* Mn₃Zn₂Ge₅ (No. 63): r²SCAN D_calc 6.29 g/cm³, E_compound − E_competing phases 48 meV per atom, energy of cohesion 3.25 eV/atom, total DOS at the Fermi energy 0.27 per eV per atom
* ReFe (No. 129): r²SCAN D_calc 15.09 g/cm³, E_compound − E_competing phases 55 meV per atom, energy of cohesion 6.05 eV/atom, total DOS at the Fermi energy 0.60 per eV per atom
* MnAlSi2 (Cmcm): r²SCAN D_calc 3.73 g/cm³, E_compound − E_competing phases 174 meV per atom, energy of cohesion 4.10 eV/atom, total DOS at the Fermi energy 0.37 per eV per atom
* Y₂In₃N₅ (No. 160): r²SCAN D_calc 6.37 g/cm³, E_compound − E_competing phases 81 meV per atom, energy of cohesion 4.70 eV/atom